First-principles data

compound  space group  method  average volume per atom [Å^3/atom]
rhombohedral La₂Hg₂Cd₁₂Zn₃  R3̄m  DFT-r2SCAN  21.6
NbBeSi  P63/mmc  DFT-r2SCAN  12.9